{"compound": "α-cristobalite SiO₂ cut along the (101) plane and hydroxylated to 4.9 Q³ Si–OH groups per nm²", "system": "etch step (*O)SiCl3 + HCl(g) + H2O(g) → *OH + H2O(g) + SiCl4(g) (HCl breaking the last Si-O back bond, with H2O as the proton's relay; once the site has reacted with 2 HCl), 1.63 nm² slab model", "method": "HSE06-D3(BJ)//r2SCAN+rVV10", "remark": "r2SCAN+rVV10 missed its lab check on barriers; a higher saddle may lie on the way; a proton is already shared or passed in the adsorbed state; other bonds change too; the saddle covers only a later part of the step; the saddle covers only part of the step", "Ea (from the adsorbed state) [eV]": 2.12, "overall activation energy (maximum energy rise from any state to any later state, desorption included) [eV]": 2.12}
{"compound": "hydrogen-passivated Ge(100)-2×1 surface with one hydrogen atom on each dimer atom", "system": "etch step (*Ge)2GeH2 → the surface without it + GeH2(g) (GeH2 leaving; once the site has reacted with 1 H2), 1.28 nm² slab model", "method": "r2SCAN+rVV10", "remark": "this method missed its lab check on barriers; a lower path may exist; no saddle was found", "activation barrier [eV]": 3.99}
{"compound": "iodine-passivated Si(100)-2×1 surface with one iodine atom on each dimer atom", "system": "etch step (*Si)2(*SiI)SiI + H2O(g) + H2O(g) → (*Si)2(*SiI)Si(OH) + HI(g) + H2O(g) (H2O replacing I, with a second H2O as the proton's relay), 1.18 nm² slab model", "method": "HSE06-D3(BJ)//r2SCAN+rVV10", "remark": "r2SCAN+rVV10 missed its lab check on barriers; a higher saddle may lie on the way; includes the strain of a crowded layer", "Ea (from the adsorbed state) [eV]": 1.18, "TS energy relative to isolated reactants [eV]": 0.60}
{"compound": "β-Si3N4(0001) with 6.0 NH2 and 6.0 NH per nm²", "system": "etch step (*N)2(*NH)Si(CF3) + HF(g) → (*N)2(*NH)SiF + CHF3(g) (HF replacing CF3), 1.50 nm² cell", "method": "HSE06-D3(BJ)//r2SCAN+rVV10 with a CCSD(T) cluster correction", "remark": "r2SCAN+rVV10 missed its lab check on barriers; a higher saddle may lie on the way; a lower path may exist", "Ea (from the adsorbed state) [eV]": 2.92, "TS energy relative to isolated reactants [eV]": 2.42, "reverse barrier height measured from the adsorbed product state [eV]": 4.56}